First-principles data

GGA-PBEsol run on Ga2Al2SrBaO8 [P-3, No. 147] finished: volume = 14.0 Å^3/atom
rVV10 run on Sn2ZrSe6 [C2/m, No. 12] finished: volume = 26.9 Å^3/atom